Computed values

When one added water molecule (whole or as two hydroxyls) in amorphous Ga-Zn oxide (Ga:Zn = 2:1) (Fermi level at the conduction band minimum, against water vapour) is calculated with HSE06 (relaxed in HSE06) (remark: a learned potential made the glass; not checked against measurements, and a related check on crystals missed; without dispersion), the standard deviation of the hydroxyl-pair formation energy over sites neighbouring voids, charge 0 is 0.38 eV and the standard deviation of the formation energy over sites neighboring voids, charge state 0, undissociated is 0.12 eV. We ran HSE06 on r²SCAN geometries on interstitial Co in amorphous ZrO2 (midgap Fermi level) (remark: not checked against measurements; a learned potential made the glass) and found that its ground-state charge state is 2 e. When Bi on Ge's site in rutile GeO2 (P42/mnm) is calculated with DD-RSH-CAM, the nearest-neighbour distance dNN of Bi (neighbour: O), charge +1 is 2.02 angstrom, the Bi off-site displacement, q = +1 is 0.00 angstrom, the nearest-neighbour distance dNN of Bi (neighbour: O), charge 0 is 2.11 angstrom, the Bi off-site displacement, q = 0 is 0.00 angstrom, the nearest-neighbour distance dNN of Bi (neighbour: O), charge -1 is 2.18 angstrom and the Bi off-site displacement, q = -1 is 0.13 angstrom. When Ni incorporated on the Hf sublattice in monoclinic hafnium dioxide (P21/c, #14) (charge state -2, 2 unpaired electrons) is calculated with DFT (r2SCAN), the 7th shortest Ni–O interatomic distance is 2.69 angstrom and the spring constant along the line from nickel to the 7th closest oxygen atom is -0.7 eV/Å².